* Si₂MoWO₁₀ [P1̄, No. 2]: HSE (remark: doubtful: the cell and its end members may not have kept one structure) E_mix (ref. SiWO₅ and SiMoO₅, both C2/c) 0.485 meV/atom